## BiSbSeTe2 in R3m
HSE06@PBE results
remark: doubtful: the gap is so narrow that the bands may be crossed or inverted
computed band gap: 0.04 eV

## CoFe (010) in Cmmm, orthorhombic, film thickness 8.0 Å
MACE-MPA-0 (machine-learned potential) results
E_surf: 2.35 J/m2

## La4Pt4BiSb3 in P-43m, cubic
MACE-MPA-0+D3(BJ) (machine-learned potential) results
ΔE_f: -1.12 eV/atom

## Ti4Pt4Ge3Si in Amm2, orthorhombic, hafnium atom occupying a titanium lattice site (Hf_Ti) (site 2 of 3), 1 out of 8
PW91 results
computed maximum gap around the Fermi energy: 0.891 eV
computed electronic gap between occupied and empty levels: 0.891 eV

## CuSe2 in Pa-3, cubic
DFT-LDA results
ΔE_f: -0.11 eV/atom
expt.: CuSe2 (phase not stated): formation enthalpy -10.3 kcal/mol (298 K)

## SnSi5Ge6 in Pm, monoclinic, neutral silicon vacancy (V_Si) (site 5 of 5), relative to the pure elements, supercell of 24 atoms
LAK results
remark: doubtful: it includes the strain energy of another functional's geometry
defect formation enthalpy ΔH_f: 2.57 eV

## HfZrO4 (100) in I-4m2, tetragonal, film thickness 8.0 Å
HSE06@PBE results
electron affinity: 2.04 eV

## ZrTiSi2 in Pmn21, Bi substituting for Si (next to 2 Si, 4 Ti and 3 Zr), 1 in 16
GGA-PBEsol results
density of electronic states g(E) within roughly 0.4 eV on either side of the Fermi level: 0.409 states/eV per atom

## tetragonal AgI, two-dimensional structure, 3-layer
r2SCAN+rVV10 results
E_vac − E_VBM: 5.75 eV

## zinc-blende GaBi in F-43m, cubic, neutral bismuth vacancy (V_Bi), cell size N_atoms = 32
GGA-PBEsol results
average nearest-neighbor outward relaxation at the defect site: -0.853 Å
largest host-atom relaxation distance: 0.853 Å

## TaSi3C4 in P3m1
GGA-PBEsol results
elastic tensor component C33: 490.8 GPa
elastic tensor component C44: 67.04 GPa
ν_H: 0.271
longitudinal wave speed c_L in a polycrystal: 8.031 km/s
v_t (polycrystal): 4.502 km/s
Debye temperature Θ_D from the average sound velocity: 665.2 K

## CuCrS2 (11-20) in R3m, rhombohedral, film thickness 3.5 Å
GGA-PBE results
max. atomic spin moment m_s: 2.744 Bohr magnetons

## Zr5CN4 (100) in C2/m, monoclinic, film thickness 9.3 Å
WC results
density of electronic states g(E) within roughly 0.2 eV on either side of the Fermi level: 0.331 states/eV per atom

## Sn3S5Se in P3m1, trigonal, tellurium atom occupying a sulfur lattice site (Te_S) (site 1 of 5), 1 out of 20
LAK results
computed maximum gap around the Fermi energy: 1.223 eV
computed electronic gap between occupied and empty levels: 1.223 eV

## B4 ZnO (10-10), film thickness 5.6 Å
GGA-PBEsol results
⟨d_NN⟩: 1.875 Å
film thickness measured between the outermost atomic centers: 3.844 Å
minimum nearest-neighbour distance: 1.852 Å

## ZrLi (100) in P4/nmm, tetragonal, film thickness 6.0 Å
GGA-PBEsol results
⟨d_NN⟩: 2.948 Å
film thickness measured between the outermost atomic centers: 5.798 Å
minimum nearest-neighbour distance: 2.878 Å

## Ta4Nb2N3 in C2/m
GGA-PBE results
ΔE_f: -0.94 eV/atom

## Bi4PO4Cl in C2/m, monoclinic
GGA-PBE results
CBM effective mass: 0.17 m_0

## SnBiSbSe4 in R3m, rhombohedral, two-dimensional structure, 2-layer
HSE06 hybrid DFT results
computed minimum direct energy gap: 0.628 eV

## NaLiTaNbO6 in R3, rhombohedral
GGA-PBEsol results
density: 5.868 g/cm³
⟨d_NN⟩: 1.975 Å
lattice constant a: 5.336 Å
c: 13.76 Å
average distance from Nb to its 6 nearest neighbors: 1.990 Å
average distance from Ta to its 6 nearest neighbors: 1.993 Å

## GeSiCSn (11-20) in P3m1, trigonal, film thickness 3.7 Å
GGA-PBE results
E_vac − E_VBM: 4.74 eV

## ZrNCl in R-3m, rhombohedral, two-dimensional structure, 2-layer
r2SCAN+rVV10 results
cleavage energy: 0.25 J/m2

## Na3AsS4 (001) in I-43m, cubic, film thickness 14.0 Å
GGA-PBEsol results
⟨d_NN⟩: 2.434 Å
film thickness measured between the outermost atomic centers: 13.11 Å
minimum nearest-neighbour distance: 2.176 Å

## Mn (111) in Fm-3m, cubic, film thickness 6.1 Å
revPBE results
remark: doubtful
E_vac − E_F: 4.96 eV
expt.: Mn (I-43m): work function 3.8 eV (photoelectric)